Calculated properties

crystal & system & functional & remark & Al-O separation at the saddle point for the dissociating bond [Å] & imaginary frequency of the transition state (magnitude, rigid slab) [cm-1] & net Bader charge of the adsorbate at the transition state [e] & ZPVE correction to the forward barrier height [eV] \\
\hline
reaction AlH(dmap)* → AlH* + dmap* on Al/Cu-terminated θ-CuAl2(101) & dmap: 1-dimethylamino-2-propoxide & rev-vdW-DF2 & the surface itself rearranges; DFT didn't follow the whole path & 2.51 & 53 & -0.43 & -0.04 \\
reaction Al(acac)* → Al* + acac* on Al-terminated NiAl(100) & acac: acetylacetonate & rev-vdW-DF2 & DFT didn't follow the whole path & 1.88 & 56 & -1.90 & -0.02 \\